formula, method, remark, activation energy for migration of the Be–vacancy pair on Rh sites along [001] [eV], activation energy for migration of the Be–vacancy pair on Rh sites along [1-30] [eV], Em of the Be interstitial/interstitialcy along [001] [eV], Em of the Be interstitial/interstitialcy along [1-30] [eV]
Be diffusion within the Σ5 symmetric tilt grain boundary with (310) boundary plane and [001] tilt axis in fcc Rh, PBEsol, the same calculation in r2SCAN missed its lab check, 0.85, 1.10, 1.68, 1.73